{"formula": "Be5S6Tl2", "sg": "P-4m2, #115", "xc": "r2SCAN", "formation enthalpy [eV atom⁻¹]": -0.84}
{"formula": "O6ScTa3", "sg": "P6_322, #182", "xc": "r2SCAN", "volume per atom [Å^3/atom]": 11.8}
{"formula": "LuMn2B6", "sg": "Immm", "xc": "r2SCAN", "crystal density [g/cm³]": 7.24, "cohesive energy [eV atom⁻¹]": 5.88, "density of states at the Fermi energy [per eV per atom]": 0.19}
{"formula": "LuNa3O5Ti", "sg": "C2, #5", "xc": "r2SCAN", "electronic contribution to the dielectric constant from r2SCAN": 3.65}
{"formula": "Bi2InLiTe4", "sg": "R-3m, #166", "xc": "r²SCAN+rVV10", "frequency of the lowest-lying optical mode [cm⁻¹]": 31, "ω_max(Γ) with LO–TO splitting [cm⁻¹]": 244}
{"formula": "Be2NiTa", "sg": "R-3m, #166", "xc": "a learned potential, on a structure that the potential relaxed and DFT didn't", "volume after relaxation with a machine-learning interatomic potential instead of DFT [Å^3/atom]": 10.94, "MLIP formation energy (MLIP-relaxed structure, no DFT relaxation) [eV atom⁻¹]": -0.286, "energy relative to competing phases from a machine-learning potential, on a geometry optimized with the potential but not with DFT [meV atom⁻¹]": 89}
{"formula": "trirutile-type Al2O6Te", "xc": "r2SCAN", "effective hole mass mh* along the direction of largest mass [m0]": 1.78, "vertical energy spacing from the valence band edge to the next band below [eV]": 0.84, "smallest vertical gap to the next band up among states near the conduction band edge [eV]": 0.75, "closest approach in energy of the top valence band to the next lower band around the VBM [eV]": 0.50, "abs(Ec↑ − Ec↓) [eV]": 0.00, "abs(Ev↑ − Ev↓) [eV]": 0.00}
{"formula": "B3CaF12Na", "sg": "P312, #149", "xc": "r²SCAN+rVV10", "volume per atom [Å^3/atom]": 16.7}